Calculated properties

formula  symmetry  functional  remark  result
C₁₁H₁₅Cl₂NO₂  P2₁  r2SCAN+rVV10  -  hole mass (along a) 8.7 m_e; hole mass (along b) 10 m_e
C₂₀H₂₂N₄O₆  P-1  r2SCAN+rVV10  -  hole mass (at 4° from a) 1.9 m_e; hole mass (at 10° from [1−1−1]) 8.5 m_e; hole mass (at 14° from [01−1]) 12 m_e
CaYS₂  R-3m  DFT-r2SCAN  -  calculated band gap 0.00 eV
V4GaSiC2  P-6m2  DFT-r2SCAN  -  shear modulus 131 GPa; Young's modulus 323 GPa; Poisson ratio 0.23; density 5.89 g/cm³; hydrostatic bulk modulus 202 GPa; universal anisotropy index 0.38
IrPdSn₄  P4/mmm  DFT-r2SCAN  -  mean interband ε2 from 800 to 2500 nm 26
CuAuF₄  P-1  DFT-r2SCAN  -  gap slope with pressure 6.3 meV/GPa; calculated gap slope with log volume -0.18 eV; calculated least direct gap slope with log volume 0.39 eV; log moment slope with log volume 0.01; hydrostatic bulk modulus 28.5 GPa
In4AsSe3  I4/mmm  r2SCAN+rVV10  -  electrons per atom (filled shells, In 5s) 1.3; band centre from the Fermi level (filled shells, In 5s) -5.03 eV; electrons per atom (filled shells, In 5p) 1.5; electrons per atom (filled shells, As 4s) 1.6; band centre from the Fermi level (filled shells, As 4s) -10.96 eV; electrons per atom (filled shells, As 4p) 3.7
monoclinic ErO(OH)  -  DFT-HSE06  4f levels left out  calculated least direct gap 5.77 eV
CaMg₁₄Al  Amm2  DFT-r2SCAN  -  plasma frequency 4.80 eV; rms Fermi velocity 6.80 ×10⁵ m/s; resistivity times mean free path 15.5 ×10⁻¹⁶ Ω m²; lowest plasma frequency 4.24 eV; highest plasma frequency 5.12 eV; resistivity times mean free path along best axis 14.0 ×10⁻¹⁶ Ω m²
La₅YIn₆  Immm  DFT-r2SCAN  -  resistivity times mean free path along worst axis 39.3 ×10⁻¹⁶ Ω m²
Ag4Zn  R-3m  DFT-r2SCAN  -  volume 16.7 Å³ per atom
M-ErTaO₄  -  DFT-r2SCAN  -  distance to the next valence band 0.21 eV
Ca2InGaF8  P2/m  r2SCAN shifted to the HSE06 gap  -  onset of direct absorption at 1 per μm 3.77 eV; calculated onset above band gap 0.38 eV; onset of direct absorption at 10 per μm 3.81 eV; direct absorption at 589 nm 0.00 per μm; efficiency of an ideal solar cell 0.5 μm thick by direct absorption 0.3 %
KAg₂AlF₆  R-3  DFT-r2SCAN  -  mean Bader charge (K) 0.89 e; mean Bader charge (Ag) 0.79 e; mean Bader charge (Al) 2.64 e; mean Bader charge (F) -0.85 e
NbBS  R-3m  r2SCAN+rVV10  -  states at the Fermi level per eV per atom of its element (Nb 4d) 0.43; states at the Fermi level per eV per atom of its element (B 2p) 0.044; states at the Fermi level per eV per atom of its element (S 3p) 0.093
Sr₄GaAs₄  P4₂/nmc  r2SCAN+rVV10  -  plasma frequency 1.79 eV; rms Fermi velocity 2.60 ×10⁵ m/s; resistivity times mean free path 42.7 ×10⁻¹⁶ Ω m²; lowest plasma frequency 1.71 eV; highest plasma frequency 1.82 eV; resistivity times mean free path along best axis 40.7 ×10⁻¹⁶ Ω m²